Computed values

When B1 GaN is calculated with r2SCAN, the calculated widest gap near the Fermi level is 1.164 eV and the calculated gap between filled and empty levels is 1.164 eV. In the lab, GaN (wurtzite, P63mc) shows a band gap of 3.5 eV (300 K).
When IrAsTe in P2₁3 is calculated with PBEsol, the volume is 19.6 Å³/atom.
When neutral Al_Pt (site 2 of 3) in Sr₂Pt₄CuAl₃ in P-4m2 (30-atom cell, from the pure elements) is calculated with r2SCAN, the defect formation energy is 1.79 eV.
When the (100) surface of PdAu4In in C2/m (4.3 Å film) is calculated with LDA, the calculated band gap is 0.00 eV.
We ran r2SCAN on Cd_Ga in a sheet of HgGaTeI (1 in 9) and found that its net spin moment of the cell is 1 μB and its largest spin moment on one atom is 0.152 μB.
We ran PBEsol+DMFT on MnB₂ in C2/m and found that its largest lasting moment of a d shell in the paramagnet is 0.421 μB, its largest instantaneous moment of a d shell is 1.902 μB and its mass enhancement of the quasiparticles is 1.512.
We ran PBEsol on the (110) surface plane of CrMn₂Si in Fm-3m (7.8 Å film) (remark: doubtful) and found that its net moment is 0.28 μB/atom.
When MgAg₂SnTeSe₃ in Cm is calculated with PBEsol, the volume is 28.1 Å³/atom.